Calculated properties

Within r2SCAN+rVV10, a ferroelectric o-phase (Pca21) Hf0.5Zr0.5O2 (001) layer between two grounded Ta-terminated TaN (111) contacts (8 cation planes thick, ordered alloy, rock-salt TaN strained to fit the film, abrupt single-domain model, polarization counted from cubic fluorite, with 1 O added for each outermost cation at its top interface, polarized away from the top interface, at the interface that the polarization points toward) (remark: not checked against measurements) is found to have an areal number density of film O to electrode Ta contacts of 11.4 per nm², a minimum O(film)–Ta(electrode) interatomic distance d_min of 2.03 Å, a mean contact distance between the film's oxygen and the electrode's tantalum atoms of 2.14 Å, an areal number density of film Zr to electrode Ta contacts of 16.4 per nm², a minimum Zr(film)–Ta(electrode) interatomic distance d_min of 2.87 Å and a mean contact distance between the film's zirconium and the electrode's tantalum atoms of 3.36 Å.